First-principles data

Formula	Case	Method	Remark	Binding energy offset of the hafnium 4f7/2 photoemission peak from the substrate's own peak [eV]
surface-hydroxylated m-HfO2(-111) (2.3 OH_t and 2.3 OH_br per nm²)	Hf atom (in C4H11HfN2; bonded to 2 N and C, and to 2 O of the surface) of the adsorbed product of the step O-Hf(NMe2)3* → O-Hf(NMe2)(NMeCH2)* + HNMe2 (earlier: Hf(NMe2)4 binds at O-H and loses NMe2 as HNMe2), adsorbed at a surface density of 0.76 × 10¹⁴ per cm²	PBEsol ΔSCF on r2SCAN+rVV10 geometries	its lab check passed, but had no case like this; the product may have lower forms; less sure for a transition metal in a compound	-0.76